Simulation summary

Al(N(CH3)2)2(hfac) adsorbed on Al/Cu-terminated η2-CuAl(001) (axes b < c < a), hfac: hexafluoroacetylacetonate / rev-vdW-DF2 / shortest bond from adsorbate Al to surface Cu 2.92 Å / shortest bond from adsorbate Al to surface Al 2.92 Å / shortest bond from adsorbate N to surface Al 1.97 Å / shortest bond from adsorbate O to surface Al 1.82 Å / shortest bond from adsorbate C to surface Al 2.20 Å / longest Al-N bond length within the adsorbate 2.06 Å
Ru [P6₃/mmc, no. 194], random distribution of Re on the Ru sublattice, 25.0 defects per 100 lattice sites / r2SCAN on PBEsol geometries / density of states at the Fermi level 0.75 states/(eV atom)
ordered Mg₀.₂₅Zn₀.₇₅Se [P4̄3m, no. 215], interstitial silicon atom (Siᵢ), ordered alloy / DD-RSH-CAM (remark: the guest may have taken a host atom's site) / distance from the Si atom to its nearest neighbour, Se (charge +4) 2.28 Å
HfO₂ [Pca2₁, no. 29], fluorine–nitrogen defect pair (F_O–N_O), charge +1, spin 1/2, on the O site with 3 Hf at a mean 2.10 Å and the O site with 3 Hf at a mean 2.10 Å, about C1 symmetry, nucleus: O with 3 Hf at 2.03 to 2.17 Å, 2.63 Å from the atom with the most spin / HSE06 (remark: the electron may be partly the host's own) / principal ¹⁷O hyperfine value (smallest in size) -8.62 MHz / principal ¹⁷O hyperfine value (middle in size) -8.66 MHz / principal ¹⁷O hyperfine value (largest in size) -32.2 MHz / core-polarization part of the isotropic ¹⁷O hyperfine coupling 6.32 MHz
the reaction CH3OH* → CH3* + OH* on Rh(111) precovered with 3.0 PF3 per nm², 1.01 nm² cell / rev-vdW-DF2 / C-O distance in the transition state (breaking bond) 1.97 Å / magnitude of the transition state's imaginary frequency (rigid slab) 555 cm-1 / net Bader charge on the adsorbate in the transition state -0.09 e / zero-point correction to the forward barrier -0.13 eV
α-cristobalite SiO2(101) with 4.9 single silanols per nm², reaction O-SiH2(NEt2)* + NH3 → O-SiH(NH2)(NEt2)* + H2 (co-reactant's ligand exchange; following O-H* + SiH2(NEt2)2 → O-SiH2(NEt2)* + HNEt2; the grafted Si is bonded to one O of the surface), 1.63 nm² cell / transition-state theory on HSE06-D3(BJ)//r2SCAN+rVV10 (remark: r2SCAN+rVV10 missed its lab check on barriers; a higher saddle may lie on the way) / log10 of the rate of crossing the barrier in s⁻¹ (from the gas at 1 Torr, per free site, 100 °C) -8.2 / log10 of the rate of crossing the barrier in s⁻¹ (from the gas at 1 Torr, per free site, 200 °C) -6.1 / log10 of the rate of crossing the barrier in s⁻¹ (from the gas at 1 Torr, per free site, 300 °C) -4.8 / log10 of the rate of crossing the barrier in s⁻¹ (from the gas at 1 Torr, per free site, 400 °C) -3.8 / log10 of the rate constant of crossing the barrier in s⁻¹ (from the adsorbed state, 100 °C) -6.1 / log10 of the rate constant of crossing the barrier in s⁻¹ (from the adsorbed state, 200 °C) -2.4
a-In–Ga–Zn–O with cation ratio In:Ga:Zn = 1:3:6, O atom (bonded to 1 In and 3 Zn; 3.39 Å from the defect) at an O vacancy holding one H (charge +1; as H on metal; the missing O was bonded to 1 Ga and 3 Zn; nearest metals Ga at 1.7 Å, Zn at 2.0 Å, Zn at 2.1 Å, Zn at 2.6 Å and Zn at 3.4 Å) / HSE06 on r2SCAN geometries (remark: such values missed their lab check; a learned potential made the glass) / quadrupole coupling C_Q of ¹⁷O 1.01 MHz
Ge(100)-(2×1), with one OH and one H on each dimer, and every OH on the same side of the row, etch step (*Ge)2(*GeH)Ge(OH) + HF(g) + HF(g) → (*Ge)2GeF(OH) + *GeH2 + HF(g) (HF breaking the Ge-Ge dimer bond, with a second HF as the proton's relay), at the Ge that starts bonded to O at 1.80, Ge at 2.44, Ge at 2.45 and Ge at 2.51 Å, whose 2.51 Å bond breaks, 1.28 nm² cell / r2SCAN+rVV10 (remark: the relay never takes the proton) / zero-point correction to the activation barrier (from the adsorbed state) -0.08 eV / zero-point correction to the transition-state energy (relative to the separated reactants) 0.10 eV
AlP (F-43m) at a substitutional C doping level of 7.6×10²⁰ cm⁻³ (P-site dopant fraction x = 3.12%), periodically doped with neutral impurities, r2SCAN cell parameters from before doping, excluding SOC / r2SCAN (remark: the same calculation in HSE06 missed its lab check) / optical effective mass (undoped host with as many holes in rigid bands) 0.642 m_e / unscreened plasma energy (undoped host with as many holes in rigid bands) 1.28 eV
amorphous In-Ga-Zn oxide (In:Ga:Zn = 5:1:6), O atom (bonded to 4 Zn; 2.87 Å from the defect) at interstitial H (charge -1; as a hydroxyl; nearest metals Ga at 2.4 Å, In at 2.5 Å, Ga at 2.5 Å, Zn at 2.6 Å and Zn at 2.6 Å) / r2SCAN (remark: such values missed their lab check; a learned potential made the glass; it may ionize in a larger cell; metals trap two of the electrons, and in HSE06 such forms are almost never as stable as charge +1; includes a lasting rearrangement of the glass) / quadrupole coupling C_Q of ¹⁷O 1.55 MHz / field-gradient asymmetry η 0.30
4H-SiC, substitutional platinum impurity at the silicon site (Pt_Si), 4H polytype, charge +1, spin 1/2, on the hexagonal site of Si, about Cs symmetry, nucleus: Si with 4 C at 1.87 to 1.88 Å, 3.14 Å from the atom with the most spin, mean of 2 alike / HSE06 (remark: the isotropic part lacks core polarization) / principal ²⁹Si hyperfine value (smallest in size) -12.8 MHz / principal ²⁹Si hyperfine value (middle in size) -13.5 MHz / principal ²⁹Si hyperfine value (largest in size) -17.8 MHz
BaF₂(111) slab, reaction BaCl2* → Ba vacancy + BaCl2(g) at a top Ba atom (originally bonded to 7 F), periodic surface cell, 1.48 nm² in area / r2SCAN+rVV10 (remark: not checked against measurements) / desorption energy of the etch product 5.98 eV
amorphous oxide of In and Ga in the atomic ratio 1:1, O atom (bonded to 2 Ga; to 1 In and 2 Ga without the defect; 1.87 Å from the defect) at an O vacancy with one H 4.3 Å away (charge -1; as H on metal; the missing O was bonded to 1 In and 2 Ga; the metals nearest to the vacant site are Ga at 1.6 Å, Ga at 1.7 Å, In at 1.8 Å, Ga at 2.7 Å and Ga at 4.2 Å) / r2SCAN (remark: such values missed their lab check; a learned potential made the glass; metals trap two of the electrons, and in HSE06 such forms are almost never as stable as charge +1) / quadrupole coupling C_Q of ¹⁷O -4.85 MHz / field-gradient asymmetry η 0.70
Si(100)-(2×1), with one H on each dimer atom, etch step Br2(g) → Br (held as an anion, near the surface but with no covalent bond to it) + Br (on a further Si and a further Si), with the surface's Si-Si parted (the first reaction of Br2 near the Si-Si back bond of (*Si)2(*SiH)SiBr), 1.18 nm² cell / transition-state theory on HSE06-D3(BJ)//r2SCAN+rVV10 (remark: r2SCAN+rVV10 missed its lab check on barriers; another bond may react more easily) / log10 of the rate of crossing the barrier in s⁻¹ (from the gas at 1 Torr, per free site, 25 °C) -0.2 / log10 of the rate of crossing the barrier in s⁻¹ (from the gas at 1 Torr, per free site, 250 °C) 0.6 / log10 of the rate of crossing the barrier in s⁻¹ (from the gas at 1 Torr, per free site, 600 °C) 1.1 / log10 of the rate constant of crossing the barrier in s⁻¹ (from the adsorbed state, 25 °C) 3.4 / log10 of the rate constant of crossing the barrier in s⁻¹ (from the adsorbed state, 250 °C) 7.0 / log10 of the rate constant of crossing the barrier in s⁻¹ (from the adsorbed state, 600 °C) 8.9
amorphous Ga-Zn oxide (Ga:Zn = 1:1), Ga atom (bonded to 4 O; 3.83 Å from the defect) at an O vacancy holding one H (charge -1; as H on metal; the missing O was bonded to 1 Ga and 2 Zn; nearest metals Zn at 1.5 Å, Zn at 2.1 Å, Ga at 2.7 Å, Ga at 2.9 Å and Ga at 3.4 Å) / r2SCAN (remark: not checked against measurements; a learned potential made the glass; metals trap two of the electrons; without the cell's charged background, about 0.2 eV higher per unit of positive charge; with the core hole its sign may differ) / initial-state Ga 1s binding-energy shift (relative to its element's mean in the defect-free film) 0.14 eV / initial-state Ga 1s binding-energy shift (relative to the same atom without the defect) 0.12 eV
the gas-phase protolysis ReF6 + HCOOH → Re(HCOO)F5 + HF / ωB97M-V//ωB97X-D3(BJ) (remark: this method missed its lab check on transition metals' reaction enthalpies; strong spin-orbit coupling is left out) / reaction enthalpy at 298 K 24.1 kJ/mol / Gibbs energy of reaction at 100 °C and 1 bar 38.7 kJ/mol / Gibbs energy of reaction at 200 °C and 1 bar 42.2 kJ/mol / Gibbs energy of reaction at 300 °C and 1 bar 45.5 kJ/mol / Gibbs energy of reaction at 400 °C and 1 bar 48.7 kJ/mol
MoF6 adsorbed on hydroxylated wurtzite ZnO(10-10), with 3.0 terminal OH, 3.0 bridging OH and 3.0 H2O per nm², coverage 0.75 per nm², intact / r2SCAN+rVV10 (remark: at best metastable, as a reacted form is lower in r2SCAN+rVV10; a bond of the surface opens) / shortest bond from adsorbate F to surface Zn 2.13 Å / shortest bond from adsorbate Mo to surface O 1.75 Å / shortest hydrogen bond (O-H···F, from the surface's H to the acceptor) 1.54 Å / largest change in Mo-F bond length on adsorption 0.308 Å
amorphous oxide of In and Zn in the atomic ratio 2:1, Zn atom (bonded to 4 O; to 5 O without the defect; 2.33 Å from the defect) at interstitial H (charge -1; as a hydroxyl; nearest metals Zn at 2.3 Å, In at 2.5 Å, In at 2.7 Å, In at 2.8 Å and In at 2.9 Å) / LAK on r2SCAN geometries (remark: such values missed their lab check; a learned potential made the glass; it may ionize in a larger cell; metals trap two of the electrons, and in HSE06 such forms are almost never as stable as charge +1) / quadrupole coupling C_Q of ⁶⁷Zn 26.7 MHz
hydroxylated α-Al2O3(0001), with 15.3 bridging OH per nm², surface O atom (bonded to H and 2 Al, and to B of the adsorbate; level with the adsorbate-free surface's top heavy atom) beside the adsorbed product of the step O-H* + O-BCl2* → (O)2BCl* + HCl (earlier: BCl3 binds at O-H and loses Cl as HCl), coverage 0.73 per nm² / r2SCAN+rVV10 (remark: the product may have lower forms) / bond length O-H 0.97 Å / shortest bond length O-Al 1.93 Å / longest bond length O-Al 2.13 Å / bond length O-B (to the adsorbate) 1.67 Å
amorphous In-Zn oxide (In:Zn = 1:5), Zn atom (bonded to 4 O at 1.94 to 2.03 Å) (the 2nd highest in coupling of 3 such), defect-free, quenched sample 6 / LAK on r2SCAN geometries (remark: such values missed their lab check; a learned potential made the glass) / quadrupole coupling C_Q of ⁶⁷Zn 14.1 MHz
β-Si3N4(0001) with 6.0 NH2 and 6.0 NH per nm², gain peak (mostly the antisymmetric C-H stretch of CH3 bonded to Si) in the infrared difference spectrum (after less before, reacting groups only, field normal to the surface, 20 cm-1 line width) of the step N-H* + SiMe3Cl → N-SiMe3* + HCl, 1.5 nm² cell / r2SCAN+rVV10 (remark: such values missed their lab check in r2SCAN+rVV10; the product may have lower forms) / harmonic wavenumber 3091 cm-1
the aqueous cleavage of the Si-Si bond of Si(SiH3)F2-SiH3 (a cluster model of silicon) by OH⁻, 2 further explicit waters, etchant at 1 mol/L, associative path / ωB97M-V/SMD//B3LYP-D4 (remark: this method missed its lab check; no saddle was found, so a constrained structure stands in for it; in ωB97M-V/SMD it lies below a neighboring minimum, so is no barrier from that side) / Gibbs energy of the first transition state relative to the separated reactants (Si-O forms, 25 °C) 34.2 kJ/mol
ordered Hf₀.₅Zr₀.₅O₂ [P1̄, no. 2], substitutional strontium impurity at the hafnium site (Sr_Hf), ordered alloy / r2SCAN (remark: this charge state isn't settled) / distance from the Sr atom to its nearest neighbour, O (charge +2) 2.31 Å / displacement of the Sr atom from the lattice site (charge +2) 0.79 Å
antimonselite (Sb₂Se₃), substitutional platinum impurity at the antimony site (Pt_Sb), Wyckoff 4c, CN = 6 (Se), d_avg = 2.95 Å / r2SCAN+rVV10 with HSE06 band edges / zero phonon line (electron capture at charge +3) 0.72 eV